First-principles data

compound & space group & functional & remark & result \\
\hline
Ga$_3$HfNi$_4$ & P4/mmm, no. 123 & PBEsol & doubtful & RI at 589 nm 3.272; Im(ñ) at 589 nm 2.656 \\
Ba$_2$NbO$_6$Ta & Fm$\bar{3}$m, no. 225 & PBEsol & doubtful: two programs disagree under PBEsol & RI at 589 nm 1.169; Im(ñ) at 589 nm 0.358; Im(ñ) at 193 nm 1.125 \\
MoTa$_5$W$_2$ & P4/mmm, no. 123 & r2SCAN & doubtful & RI at 589 nm 2.905 \\
GaMnNiV & F$\bar{4}$3m, no. 216 & r2SCAN & doubtful: two programs disagree under PBEsol & RI at 589 nm 4.789; Im(ñ) at 589 nm 2.711 \\
Ca$_4$GeS$_2$Te$_3$ & P1, no. 1 & PBEsol & doubtful: two programs disagree under PBEsol & RI at 589 nm 3.518 \\
SRO & Imma, no. 74 & PBEsol & - & RI at 589 nm 1.830; RI at 193 nm 1.897; Im(ñ) at 193 nm 1.170 \\
Mg2NbSb3 & Cmcm & PBEsol & doubtful & RI at 589 nm 3.101 \\
Ga$_4$InSb$_5$ & Imm2, no. 44 & r2SCANh & doubtful & RI at 589 nm 4.747; Im(ñ) at 589 nm 1.111 \\
O$_8$TiZr$_3$ & Pm, no. 6 & r2SCAN & doubtful: two programs disagree under PBEsol & RI at 589 nm 2.226 \\
AlFeMnTi & F$\bar{4}$3m, no. 216 & PBEsol & doubtful: two programs disagree under PBEsol & RI at 589 nm 3.551; Im(ñ) at 589 nm 3.042; Im(ñ) at 193 nm 1.673 \\
Cd$_8$SeTe$_7$ & Pmm2, no. 25 & M08-SO & doubtful & RI at 589 nm 2.567; RI at 193 nm 2.814; Im(ñ) at 193 nm 2.683 \\
MoWFe6Si4 & I4/mmm & r2SCAN & doubtful: two programs disagree under PBEsol & RI at 589 nm 4.602; Im(ñ) at 589 nm 3.407; Im(ñ) at 193 nm 1.982 \\